DFT results

Crystal  Symmetry  Case  Functional  Remark  Result
monoclinic ZrO2  P21/c  As on O's site, on the O site with 3 Zr neighbours at a mean 2.09 Å, net spin 1 μB at charge +6 and 0 μB at charge +5, in a metastable form at charge +5  hybrid DFT (HSE06)  it has rearranged away from the named sites; one charge is never the lowest (negative U); an unsure charge correction  mass-weighted displacement ΔQ between the charge states (+6/+5) 3.61 amu^½ Å; largest displacement of an atom between the charge states (+6/+5) 0.37 Å
Ga1 In1 O4 Zn1  P2/m, no. 10  vacancy-W pair (V$_\text{Ga}$–W$_\text{In}$), with an ordered cation distribution, In sublattice site surrounded by 6 O at 2.19 Å on average, net spin moment 2 μB when the charge is +2 and 1 μB when it is +1  hybrid DFT (HSE06)  -  mass-weighted displacement ΔQ between the charge states (+2/+1) 3.30 amu^½ Å; largest displacement of an atom between the charge states (+2/+1) 0.22 Å
wurtzite ZnO  P63mc  N on O's site next to a vacancy of Zn, net spin 1 μB at charge +2 and 2 μB at charge +1  hybrid DFT (HSE06)  one charge is never the lowest (negative U); the same atoms are lower as another defect; it has rearranged away from the named sites  mass-weighted displacement ΔQ between the charge states (+2/+1) 12.52 amu^½ Å; largest displacement of an atom between the charge states (+2/+1) 1.74 Å
quartz-type GeO$_{2}$  -  Mg substituting for Ge, μ$_{tot}$(q = 0) = 0 μB, μ$_{tot}$(q = -1) = 1 μB, q = -1 in a metastable atomic configuration  DD-r2SCAN  it has rearranged away from the named sites  mass-weighted displacement ΔQ between the charge states (0/-1) 6.75 amu^½ Å; largest displacement of an atom between the charge states (0/-1) 0.94 Å
zinc-blende Si$_{0.5}$Ge$_{0.5}$  -  O-vacancy pair (O$_\text{i}$–V$_\text{Si}$), ordered compound, not a random alloy, M$_{tot}$(q = 0) = 0 μB, M$_{tot}$(q = -1) = 1 μB  HISS  the same atoms are lower as another defect  mass-weighted displacement ΔQ between the charge states (0/-1) 2.47 amu^½ Å; largest displacement of an atom between the charge states (0/-1) 0.13 Å
bixbyite In$_{2}$O$_{3}$  Ia$\bar{3}$, no. 206  Ca substituting for In, In sublattice position coordinated by 6 O atoms, mean separation 2.18 Å, total spin magnetization 2 μB (charge state +1), 1 μB (charge state 0)  hybrid DFT (HSE06)  the same atoms are lower as another defect  mass-weighted displacement ΔQ between the charge states (+1/0) 3.12 amu^½ Å; largest displacement of an atom between the charge states (+1/0) 0.24 Å
3C-SiC  F-43m  W on Si's site, net spin 1 μB at charge +1 and 2 μB at charge 0  DFT (r2SCAN)  -  mass-weighted displacement ΔQ between the charge states (+1/0) 0.55 amu^½ Å; largest displacement of an atom between the charge states (+1/0) 0.05 Å
alpha-GaN  -  vacancy-In pair (V$_\text{Ga}$–In$_\text{Ga}$), μ$_{tot}$(q = -1) = 2 μB, μ$_{tot}$(q = -2) = 1 μB, q = -2 in a metastable atomic configuration  DD-r2SCAN  -  mass-weighted displacement ΔQ between the charge states (-1/-2) 1.68 amu^½ Å; largest displacement of an atom between the charge states (-1/-2) 0.10 Å
alpha-quartz SiO2  P3221  Al on Si's site next to As on Si's site, net spin 1 μB at charge -1 and 0 μB at charge -2  HISS  one charge is never the lowest (negative U); the pair isn't bound at some charges  mass-weighted displacement ΔQ between the charge states (-1/-2) 3.01 amu^½ Å; largest displacement of an atom between the charge states (-1/-2) 0.28 Å
interstitial hydrogen close to the interface between HfO$_{2}$ and GaN(0001)  -  Ga-face (0001) GaN/amorphous HfO$_{2}$ interface 1, 1.3 Å on the a-HfO$_{2}$ side, bonded to 1 O in charge state +1, to 2 Hf in charge state -1  hybrid DFT (HSE06)  one site in one model; includes a wider rearrangement of the stack; not converged with the cell's size; this method missed its lab check; includes rebonding  mass-weighted displacement ΔQ between the charge states (+1/-1) 40.8 amu^½ Å
corundum (Al$_{2}$O$_{3}$)  -  Fe interstitial defect, μ$_{tot}$(q = +2) = 0 μB, μ$_{tot}$(q = +1) = 1 μB, q = +1 in a metastable atomic configuration  hybrid DFT (HSE06)  the spin is unsure; a lower electronic state was found  mass-weighted displacement ΔQ between the charge states (+2/+1) 1.34 amu^½ Å; largest displacement of an atom between the charge states (+2/+1) 0.16 Å
wurtzite AlN  -  vacancy-Sc pair (V$_\text{Al}$–Sc$_\text{Al}$), μ$_{tot}$(q = +1) = 2 μB, μ$_{tot}$(q = 0) = 3 μB, q = 0 in a metastable atomic configuration  DD-r2SCAN  the spin is unsure; may be a broken-symmetry spin state; the pair isn't bound at some charges  mass-weighted displacement ΔQ between the charge states (+1/0) 1.50 amu^½ Å; largest displacement of an atom between the charge states (+1/0) 0.17 Å
beta-Si$_{3}$N$_{4}$  P6$_{3}$/m, no. 176  O-B pair (O$_\text{N}$–B$_\text{Si}$), N sublattice position coordinated by 3 Si atoms, mean separation 1.73 Å, total spin magnetization 0 μB (charge state 0), 1 μB (charge state -1)  hybrid DFT (HSE06)  one charge is never the lowest (negative U)  mass-weighted displacement ΔQ between the charge states (0/-1) 1.35 amu^½ Å; largest displacement of an atom between the charge states (0/-1) 0.34 Å
rutile (TiO$_{2}$)  -  Pd substituting for Ti, M$_{tot}$ = 0 μ_B at q = 0, M$_{tot}$ = 1 μ_B at q = -1  hybrid DFT (HSE06)  depends on the cell's size  mass-weighted displacement ΔQ between the charge states (0/-1) 1.84 amu^½ Å; largest displacement of an atom between the charge states (0/-1) 0.14 Å
monoclinic HfO$_{2}$  -  Si-Si pair (Si$_\text{Hf}$–Si$_\text{Hf}$), μ$_{tot}$(q = -2) = 0 μB, μ$_{tot}$(q = -3) = 1 μB, q = -2 in a metastable atomic configuration  HISS  one charge is never the lowest (negative U); the pair isn't bound at some charges  mass-weighted displacement ΔQ between the charge states (-2/-3) 8.36 amu^½ Å; largest displacement of an atom between the charge states (-2/-3) 1.16 Å
interstitial H near the interface of SiO2 on relaxed Si0.75Ge0.25(001)  -  0.2 Å into the Si0.75Ge0.25 from interface 1, bonded to 2 Si at charge +1, bonded to 1 Si at charge -1  hybrid DFT (HSE06)  one site in one model; its depth differs with its charge; this method missed its lab check; includes rebonding  mass-weighted displacement ΔQ between the charge states (+1/-1) 8.0 amu^½ Å
c-Si  -  Cu-Zn pair (Cu$_\text{i}$–Zn$_\text{Si}$), M$_{tot}$ = 2 μ_B at q = +1, M$_{tot}$ = 1 μ_B at q = 0  DD-r2SCAN  the spin is unsure  mass-weighted displacement ΔQ between the charge states (+1/0) 1.35 amu^½ Å; largest displacement of an atom between the charge states (+1/0) 0.10 Å
Hf1 O4 Si1  I4$_{1}$/amd, no. 141  Ni substituting for Hf, M$_{tot}$ = 2 μ_B at q = -2, M$_{tot}$ = 1 μ_B at q = -3  DFT (r2SCAN)  -  mass-weighted displacement ΔQ between the charge states (-2/-3) 2.96 amu^½ Å; largest displacement of an atom between the charge states (-2/-3) 0.33 Å
zinc-blende GaAs  -  vacancy-Se pair (V$_\text{As}$–Se$_\text{As}$), M$_{tot}$ = 0 μ_B at q = 0, M$_{tot}$ = 1 μ_B at q = -1  HISS  one charge is never the lowest (negative U); the same atoms are lower as another defect; it has rearranged away from the named sites  mass-weighted displacement ΔQ between the charge states (0/-1) 18.40 amu^½ Å; largest displacement of an atom between the charge states (0/-1) 1.89 Å
sinoite (Si$_{2}$N$_{2}$O)  -  vanadium substituting for Si, M$_{tot}$ = 2 μ_B at q = -1, M$_{tot}$ = 3 μ_B at q = -2  DFT (r2SCAN)  one charge would lose its carrier to a band  mass-weighted displacement ΔQ between the charge states (-1/-2) 2.18 amu^½ Å; largest displacement of an atom between the charge states (-1/-2) 0.32 Å
O-vacancy defect near the interface between GeO$_{2}$ and Ge(001)  -  0.4 Å from interface 1 in a-GeO$_{2}$, coordinated by 2 Ge  hybrid DFT (HSE06)  one site in one model; one charge is only metastable; this method missed its lab check; includes rebonding  mass-weighted displacement ΔQ between the charge states (0/-2) 19.9 amu^½ Å
interstitial H near the interface of pseudomorphic Si on Si0.75Ge0.25(001)  -  2.7 Å into the Si0.75Ge0.25 from interface 1, bonded to 2 Si at charge +1, bonded to 1 Si at charge -1  hybrid DFT (HSE06)  one site in one model; this method missed its lab check; includes rebonding  mass-weighted displacement ΔQ between the charge states (+1/-1) 5.1 amu^½ Å
rutile SnO$_{2}$  P4$_{2}$/mnm, no. 136  Y substituting for Sn, M$_{tot}$ = 1 μ_B at q = 0, M$_{tot}$ = 0 μ_B at q = -1  DD-r2SCAN  -  mass-weighted displacement ΔQ between the charge states (0/-1) 3.38 amu^½ Å; largest displacement of an atom between the charge states (0/-1) 0.17 Å
ordered Hf$_{0.5}$Zr$_{0.5}$O$_{2}$  Pc, no. 7  N interstitial defect, μ$_{tot}$(q = +5) = 0 μB, μ$_{tot}$(q = +4) = 1 μB, q = +4 in a metastable atomic configuration  HISS  one charge is never the lowest (negative U); an unsure charge correction; a lower structure may be missing  mass-weighted displacement ΔQ between the charge states (+5/+4) 6.09 amu^½ Å; largest displacement of an atom between the charge states (+5/+4) 0.73 Å
near-interfacial As vacancy in the Al$_{2}$O$_{3}$/InAs(001) heterostructure (In-terminated substrate)  -  2.0 Å into the InAs from interface 1, the upper cation-terminated (001) face of InAs against Al$_{2}$O$_{3}$, site bonded to 4 In  hybrid DFT (HSE06)  one site in one model; a nearby site is lower; a lower state of another sort isn't counted; includes a wider rearrangement of the stack; the defect moves or rebonds away from this site; not converged with the cell's size; this method missed its lab check; includes rebonding  mass-weighted displacement ΔQ between the charge states (+3/+1) 15.8 amu^½ Å
interstitial O near the interface of amorphous HfO2 on amorphous InGaZnO4  -  0.0 Å into the amorphous HfO2 from interface 1, bonded to 2 O at charge +2, bonded to 1 Ga + 1 Hf + 1 Zn at charge -2  hybrid DFT (HSE06)  one site in one model; the glass itself may hold the carrier; its depth differs with its charge; this method missed its lab check; includes rebonding  mass-weighted displacement ΔQ between the charge states (+2/+1) 22.9 amu^½ Å
O vacancy near the a-Al$_{2}$O$_{3}$/c-In$_{2}$O$_{3}$(001) (bixbyite) interface  -  3.0 Å from interface 1 in a-Al$_{2}$O$_{3}$, coordinated by 3 Al  hybrid DFT (HSE06)  one site in one model; one charge is only metastable; not converged with the cell's size; a lower structure may be missing; this method missed its lab check; includes rebonding  mass-weighted displacement ΔQ between the charge states (+2/0) 19.2 amu^½ Å
H interstitial near the amorphous Al$_{2}$O$_{3}$/amorphous SiO$_{2}$ interface  -  distance to interface 1 = 3.6 Å, in a-SiO$_{2}$, CN(O) = 1 at q = +1, CN(Si) = 1 at q = -1  hybrid DFT (HSE06)  one site in one model; a metastable level; its depth differs with its charge; this method missed its lab check; includes rebonding  mass-weighted displacement ΔQ between the charge states (0/-1) 8.9 amu^½ Å
beta-Ga2O3  C2/m  S on O's site next to a vacancy of Ga, on the Ga site with 4 O neighbours at a mean 1.84 Å and the O site with 3 Ga neighbours at a mean 1.87 Å, net spin 1 μB at charge 0 and 0 μB at charge -1  HISS  the same atoms are lower as another defect  mass-weighted displacement ΔQ between the charge states (0/-1) 3.62 amu^½ Å; largest displacement of an atom between the charge states (0/-1) 0.31 Å
h-BN  -  N antisite on the B site, M$_{tot}$ = 0 μ_B at q = +2, M$_{tot}$ = 1 μ_B at q = +1  DD-r2SCAN  -  mass-weighted displacement ΔQ between the charge states (+2/+1) 0.49 amu^½ Å; largest displacement of an atom between the charge states (+2/+1) 0.05 Å
cuprite Cu$_{2}$O  -  N substituting for O, M$_{tot}$ = 1 μ_B at q = 0, M$_{tot}$ = 0 μ_B at q = -1  hybrid DFT (HSE06)  -  mass-weighted displacement ΔQ between the charge states (0/-1) 2.43 amu^½ Å; largest displacement of an atom between the charge states (0/-1) 0.09 Å
oxygen vacancy near the a-HfO$_{2}$/a-In$_{2}$O$_{3}$ interface  -  layer: amorphous HfO$_{2}$, distance from interface 1: 2.0 Å, bonded atoms: 3 Hf + 1 In  hybrid DFT (HSE06)  one site in one model; one charge is only metastable; a lower state of another sort isn't counted; not converged with the cell's size; a lower structure may be missing; this method missed its lab check; includes rebonding  mass-weighted displacement ΔQ between the charge states (+2/0) 9.6 amu^½ Å